Calculated properties

1. a-InGaZnO4 (cooling rate 270 K/ps), H atom (of a hydroxyl; nearest O at 0.983 and 2.11 Å; its O has Ga at 2.00 Å (which has 4 O), Zn at 2.04 Å (4 O), Zn at 2.10 Å (4 O)) at interstitial H (charge +1; as a hydroxyl; nearest metals Ga at 2.4 Å, Zn at 2.4 Å, Zn at 2.6 Å, Zn at 2.9 Å and Zn at 3.2 Å): DFT (r2SCAN) (remark: such values missed their lab check, which had only other elements; a learned potential made the glass) ²H quadrupolar coupling constant (C_Q) 0.245 MHz, asymmetry parameter η of the electric field gradient tensor 0.08